tetragonal SnZn3Rh4 (I4/mmm, No. 139); optB86b-vdW; average DOS within approximately ±0.2 eV of the Fermi level: 0.318 states/eV per atom
LiP3O8 (C2/m); HSE06 (remark: doubtful: it relaxed to a cell whose proportions differ from the given one's by over 8%); calculated E_gap: 6.9 eV
cubic ZnBa2SeO6 (Fm-3m, No. 225); r2SCAN; enthalpy of formation: -2.0 eV atom⁻¹
cubic TlRh7 (Fm-3m, No. 225); HSE06; average volume per atom: 14 Å3/atom